Simulation summary

QSGW run on KTlBiF6 [Pmmm] finished: Eg^dir (QSGW) = 5.94 eV